crystal, symmetry, system, method, remark, result
diamond (carbon), -, "Be_C–Mg_C complex, ground-state configuration in each charge state", HSE06, -, "lowest principal value of the elastic dipole (positive if it expands the crystal) (charge -1, Fermi level at the valence band top) 20.0 eV; middle principal value of the elastic dipole (positive if it expands the crystal) (charge -1, Fermi level at the valence band top) 32.1 eV; highest principal value of the elastic dipole (positive if it expands the crystal) (charge -1, Fermi level at the valence band top) 42.1 eV"
GaN (gallium nitride), -, "B_Ga–Sc_Ga complex, ground-state configuration in each charge state", HSE06, not checked against measurements, "lowest principal value of the elastic dipole (positive if it expands the crystal) (charge +1, Fermi level at the valence band top) -6.6 eV; middle principal value of the elastic dipole (positive if it expands the crystal) (charge +1, Fermi level at the valence band top) -3.5 eV; highest principal value of the elastic dipole (positive if it expands the crystal) (charge +1, Fermi level at the valence band top) 8.3 eV"
beta-Ga2O3, C2/m, "Be on Ga's site next to Zr on Ga's site, in its lowest form at each charge", HSE06, not checked against measurements, lowest principal value of the elastic dipole (positive if it expands the crystal) (charge 0) -2.3 eV; middle principal value of the elastic dipole (positive if it expands the crystal) (charge 0) -0.8 eV; highest principal value of the elastic dipole (positive if it expands the crystal) (charge 0) -0.1 eV
MgO, Fm-3m, "interstitial Pt, in the lowest form on its migration path", r2SCAN, not checked against measurements, "lowest principal value of the elastic dipole (positive if it expands the crystal) (charge +2, Fermi level at the valence band top) 15.8 eV; middle principal value of the elastic dipole (positive if it expands the crystal) (charge +2, Fermi level at the valence band top) 44.1 eV; highest principal value of the elastic dipole (positive if it expands the crystal) (charge +2, Fermi level at the valence band top) 49.8 eV"
monoclinic ZrO2, P21/c, "Nb on Zr's site next to Sc on Zr's site, in its lowest form at each charge", r2SCAN, the pair may not be bound; the supercell may bias an open shell's anisotropy; not checked against measurements, "lowest principal value of the elastic dipole (positive if it expands the crystal) (charge -2, Fermi level at the valence band top) -2.5 eV; middle principal value of the elastic dipole (positive if it expands the crystal) (charge -2, Fermi level at the valence band top) -1.1 eV; highest principal value of the elastic dipole (positive if it expands the crystal) (charge -2, Fermi level at the valence band top) 7.6 eV"
zinc-blende ZnS, #216, "Al_i, minimum-energy geometry along the jump path", HSE06, a rival form or path lies close; not checked against measurements, "lowest principal value of the elastic dipole (positive if it expands the crystal) (charge +1, Fermi level at the valence band top) 5.7 eV; middle principal value of the elastic dipole (positive if it expands the crystal) (charge +1, Fermi level at the valence band top) 11.1 eV; highest principal value of the elastic dipole (positive if it expands the crystal) (charge +1, Fermi level at the valence band top) 11.1 eV"
rutile GeO2, P42/mnm, "Sn on Ge's site next to a vacancy of Ge, in the lowest form on its migration path", PBEsol, a rival form or path lies close; not checked against measurements, "lowest principal value of the elastic dipole (positive if it expands the crystal) (charge -4, Fermi level at the valence band top) 19.2 eV; middle principal value of the elastic dipole (positive if it expands the crystal) (charge -4, Fermi level at the valence band top) 23.3 eV; highest principal value of the elastic dipole (positive if it expands the crystal) (charge -4, Fermi level at the valence band top) 30.9 eV"
diamond-cubic Ge, Fd-3m, "N on Ge's site next to a vacancy of Ge, in its lowest form at each charge", HSE06, the spin is unsure, "lowest principal value of the elastic dipole (positive if it expands the crystal) (charge -1, Fermi level at the valence band top) -21.9 eV; middle principal value of the elastic dipole (positive if it expands the crystal) (charge -1, Fermi level at the valence band top) -21.9 eV; highest principal value of the elastic dipole (positive if it expands the crystal) (charge -1, Fermi level at the valence band top) -1.8 eV"
Cu2O (copper(I) oxide), #224, "Cl_O–v_Cu complex, ground-state configuration in each charge state", DD-r2SCAN, not checked against measurements, lowest principal value of the elastic dipole (positive if it expands the crystal) (charge 0) 0.6 eV; middle principal value of the elastic dipole (positive if it expands the crystal) (charge 0) 1.5 eV; highest principal value of the elastic dipole (positive if it expands the crystal) (charge 0) 1.5 eV
InP (indium phosphide), -, "Ir_In, ground-state configuration in each charge state", HSE06, -, "lowest principal value of the elastic dipole (positive if it expands the crystal) (charge +1, Fermi level at the valence band top) -8.5 eV; middle principal value of the elastic dipole (positive if it expands the crystal) (charge +1, Fermi level at the valence band top) -8.2 eV; highest principal value of the elastic dipole (positive if it expands the crystal) (charge +1, Fermi level at the valence band top) -2.9 eV"
ZnTe, F-43m, "vacancy of Zn next to a vacancy of Zn, in its lowest form at each charge", HSE06, not checked against measurements, "lowest principal value of the elastic dipole (positive if it expands the crystal) (charge -2, Fermi level at the valence band top) -10.2 eV; middle principal value of the elastic dipole (positive if it expands the crystal) (charge -2, Fermi level at the valence band top) -3.7 eV; highest principal value of the elastic dipole (positive if it expands the crystal) (charge -2, Fermi level at the valence band top) -2.8 eV"
bixbyite scandia, -, "W_i, minimum-energy geometry along the jump path", HSE06, the supercell may bias an open shell's anisotropy; not checked against measurements, "lowest principal value of the elastic dipole (positive if it expands the crystal) (charge +2, Fermi level at the valence band top) 13.6 eV; middle principal value of the elastic dipole (positive if it expands the crystal) (charge +2, Fermi level at the valence band top) 15.6 eV; highest principal value of the elastic dipole (positive if it expands the crystal) (charge +2, Fermi level at the valence band top) 17.8 eV"
GaSb (gallium antimonide), -, "Ga_Sb, ground-state configuration in each charge state", HSE06, the spin is unsure; not checked against measurements, lowest principal value of the elastic dipole (positive if it expands the crystal) (charge 0) -4.6 eV; middle principal value of the elastic dipole (positive if it expands the crystal) (charge 0) 2.0 eV; highest principal value of the elastic dipole (positive if it expands the crystal) (charge 0) 2.0 eV
HfO2 (hafnia), #29, "Si_Hf–Y_Hf complex, ground-state configuration in each charge state", HSE06, not checked against measurements, "lowest principal value of the elastic dipole (positive if it expands the crystal) (charge -1, Fermi level at the valence band top) 7.7 eV; middle principal value of the elastic dipole (positive if it expands the crystal) (charge -1, Fermi level at the valence band top) 12.5 eV; highest principal value of the elastic dipole (positive if it expands the crystal) (charge -1, Fermi level at the valence band top) 18.5 eV"
tetragonal rutile tin dioxide, -, "Sb_Sn–v_O complex, ground-state configuration in each charge state", DD-r2SCAN, not checked against measurements, "lowest principal value of the elastic dipole (positive if it expands the crystal) (charge +1, Fermi level at the valence band top) -5.1 eV; middle principal value of the elastic dipole (positive if it expands the crystal) (charge +1, Fermi level at the valence band top) -1.1 eV; highest principal value of the elastic dipole (positive if it expands the crystal) (charge +1, Fermi level at the valence band top) 5.3 eV"
rhombohedral LAO, -, "Ca_La, ground-state configuration in each charge state", HSEsol, "rough, as the host's stress is far from linear; the supercell may bias an open shell's anisotropy; not checked against measurements", "lowest principal value of the elastic dipole (positive if it expands the crystal) (charge +1, Fermi level at the valence band top) -13.4 eV; middle principal value of the elastic dipole (positive if it expands the crystal) (charge +1, Fermi level at the valence band top) 1.8 eV; highest principal value of the elastic dipole (positive if it expands the crystal) (charge +1, Fermi level at the valence band top) 5.8 eV"
GaP (gallium phosphide), -, "Cd_Ga–Si_Ga complex, ground-state configuration in each charge state", HSE06, not checked against measurements, lowest principal value of the elastic dipole (positive if it expands the crystal) (charge 0) 2.1 eV; middle principal value of the elastic dipole (positive if it expands the crystal) (charge 0) 2.6 eV; highest principal value of the elastic dipole (positive if it expands the crystal) (charge 0) 2.8 eV
C-type yttria, -, "Ca_Y–v_Y complex, minimum-energy geometry along the jump path", r2SCAN, the pair may not be bound; a rival form or path lies close; not checked against measurements, "lowest principal value of the elastic dipole (positive if it expands the crystal) (charge -4, Fermi level at the valence band top) 13.8 eV; middle principal value of the elastic dipole (positive if it expands the crystal) (charge -4, Fermi level at the valence band top) 14.1 eV; highest principal value of the elastic dipole (positive if it expands the crystal) (charge -4, Fermi level at the valence band top) 24.7 eV"
CuAu-I ordered InGaAs2, P-4m2, "S on As's site next to a vacancy of Ga, an ordered alloy, in its lowest form at each charge", DD-r2SCAN, not checked against measurements, "lowest principal value of the elastic dipole (positive if it expands the crystal) (charge -1, Fermi level at the valence band top) -9.4 eV; middle principal value of the elastic dipole (positive if it expands the crystal) (charge -1, Fermi level at the valence band top) -5.8 eV; highest principal value of the elastic dipole (positive if it expands the crystal) (charge -1, Fermi level at the valence band top) -1.8 eV"
quartz (silica), #154, "Hf_Si–Cu_i complex, ground-state configuration in each charge state", HSE06, the supercell may bias an open shell's anisotropy; not checked against measurements, "lowest principal value of the elastic dipole (positive if it expands the crystal) (charge +2, Fermi level at the valence band top) -3.4 eV; middle principal value of the elastic dipole (positive if it expands the crystal) (charge +2, Fermi level at the valence band top) 0.6 eV; highest principal value of the elastic dipole (positive if it expands the crystal) (charge +2, Fermi level at the valence band top) 10.9 eV"
4H-silicon carbide, #186, "boron on the silicon site adjacent to vanadium on the silicon site, ground-state configuration in each charge state", HSE06, not checked against measurements, "lowest principal value of the elastic dipole (positive if it expands the crystal) (charge -1, Fermi level at the valence band top) -5.6 eV; middle principal value of the elastic dipole (positive if it expands the crystal) (charge -1, Fermi level at the valence band top) -4.1 eV; highest principal value of the elastic dipole (positive if it expands the crystal) (charge -1, Fermi level at the valence band top) -2.3 eV"
α-aluminum oxide, -, "F_O–La_Al complex, ground-state configuration in each charge state", r2SCAN, not checked against measurements, "lowest principal value of the elastic dipole (positive if it expands the crystal) (charge +1, Fermi level at the valence band top) 25.8 eV; middle principal value of the elastic dipole (positive if it expands the crystal) (charge +1, Fermi level at the valence band top) 33.2 eV; highest principal value of the elastic dipole (positive if it expands the crystal) (charge +1, Fermi level at the valence band top) 35.1 eV"
zircon (ZrSiO4), -, "Y_Zr–H_i complex, ground-state configuration in each charge state", HSE06, not checked against measurements, lowest principal value of the elastic dipole (positive if it expands the crystal) (charge 0) 10.7 eV; middle principal value of the elastic dipole (positive if it expands the crystal) (charge 0) 12.9 eV; highest principal value of the elastic dipole (positive if it expands the crystal) (charge 0) 17.4 eV
ZnO (zinc oxide), -, "Ag_Zn, ground-state configuration in each charge state", r2SCAN, not checked against measurements, "lowest principal value of the elastic dipole (positive if it expands the crystal) (charge -1, Fermi level at the valence band top) 5.8 eV; middle principal value of the elastic dipole (positive if it expands the crystal) (charge -1, Fermi level at the valence band top) 5.8 eV; highest principal value of the elastic dipole (positive if it expands the crystal) (charge -1, Fermi level at the valence band top) 6.7 eV"